Computed values

## WSiSe (#129)
HSEsol results
density of states within about 0.2 eV of the Fermi level: 0.329 states/eV per atom

## PtPd₂Tl (#123)
MS2 results
density of states within about 0.2 eV of the Fermi level: 0.855 states/eV per atom
mean Fermi velocity: 3.354 10⁵ m/s